Q: What does r²SCAN ΔSCF give for an In atom (with a share of the trapped electrons; neighbours O at 2.11, 2.14 and 2.37 Å; nearest metal In at 3.08 Å; 1.81 Å from the defect) at an O vacancy (charge 0; the missing O was bonded to 2 In and 1 Ga; nearest metals In at 1.7 Å, In at 1.8 Å, Ga at 2.4 Å, Ga at 3.5 Å and In at 3.7 Å) in amorphous InGaZnO4 (cooled at 270 K/ps) (remark: not checked against measurements; a learned potential made the glass; includes a lasting rearrangement of the glass)?
A: The In 3d core-level shift (CLS) from the mean In binding energy in the pristine film is -0.11 eV.